crystal & space group & theory & energy of formation [eV/atom] & expt. \\
\hline
Cu$_{2}$Ni$_{3}$Mg & R3m & r²SCAN & 0.0 & - \\
orthorhombic YF$_{3}$ & Pnma & r²SCAN+rVV10 & -4.5 & formation enthalpy = -1720.8 kJ/mol, or -4.4587 eV/atom \\